First-principles data

r2SCAN+rVV10//rev-vdW-DF2 predicts that the reaction Co(tmeda)Cl2* → Co(CH3N(CH2)CH2CH2N(CH3)CH3)Cl2* + H* on Si-terminated CoSi2(111) precovered with 6.1 Co per nm² (1.49 nm² cell, tmeda: tetramethylethylenediamine) (remark: the same calculation in rev-vdW-DF2 missed its lab check on clean surfaces' barriers; the barrier may be too high, as the path starts above the reactants' lowest state; may include the slab's own magnetism; the clean surface was searched harder than the layer; the clean surface's value is doubtful; it binds differently on the clean surface) has an energy of the transition state less that on the clean surface, both relative to the gas of -0.33 eV.